Simulation summary

compound, symmetry, system, theory, remark, result
ordered InTe0.25Se0.25S0.5, "Cm, monoclinic", "sheet, 1 layer", r2SCAN+D4, doubtful, CBM depth below vacuum 4.04 eV
ordered Hg0.5Mg0.5S, -, "(110) film, about 11 Å thick ({100} on the underlying cubic axes), with Pb for the outermost Hg", WC, -, DOS within ~0.2 eV of EF 0.086 states/eV per atom